First-principles data

formula, symmetry, system, theory, quadrupole coupling eQVzz/h of ¹¹⁵In [MHz], field-gradient asymmetry η, net spin on the atom (in its Voronoi cell) [electrons], net s spin on the atom (in its PAW sphere) [electrons], net p spin on the atom (in its PAW sphere) [electrons], net d spin on the atom (in its PAW sphere) [electrons]
bixbyite diindium trioxide, No. 206, "point defect N_i, charge +2, spin 1/2, about C1 symmetry, nucleus: In with 5 O at 2.11 to 2.16 Å, 3.28 Å from the atom with the most spin", HSE06, 241, 0.29, 0.005, 0.002, 0.001, 0.001